Calculated properties

Q: What does PBEsol give for the (001) surface of rock-salt AgCl (Fm-3m) (5.4 Å film)?
A: The conduction band minimum below the vacuum level is 4.46 eV.
When AgCl (Fm-3m) is measured, the electron affinity is 3 eV.

Q: What does LDA give for the (110) surface of B2 NiAl (Pm-3m) (8.2 Å film) (remark: doubtful: it includes the strain energy of another functional's geometry)?
A: The γ_surf is 2.10 J/m^2.

Task: estimate the GW (G0W0 from PBE) result for In2AlGaP3As (Pmm2, no. 25).
Answer: calculated band-gap energy 1.44 eV

Task: estimate the MACE-MPA-0 (machine-learned potential) result for Zr2O2TeS (P21).
Answer: B_0 113 GPa

Q: What does PBE give for Hf3Fe3PbGe2 (P-62m) (remark: doubtful: it includes the strain energy of another functional's geometry)?
A: The alloy formation enthalpy from the P-62m parent compounds HfFeGe and HfFePb is 25.93 meV/atom.

Q: What does r²SCAN give for a (001)-oriented HfSnO4 surface (P21/c, no. 14) (8.0 Å thick film)?
A: The mean nearest-neighbor separation is 2.002 Å, the geometric slab thickness excluding atomic radii is 6.848 Å and the shortest interatomic distance is 1.938 Å.

Q: What does HSE06 give for a (110) film of YPbPS (about 12 Å thick (on the ordered crystal's own axes), with Bi for the outermost Y)?
A: The calculated direct gap E_g,dir is 0.455 eV.

Task: estimate the MACE-MPA-0 (machine-learned potential) result for a neutral N vacancy in ZrWN2 (P3) (36-atom cell, from the pure elements).
Answer: formation energy E_f 0.83 eV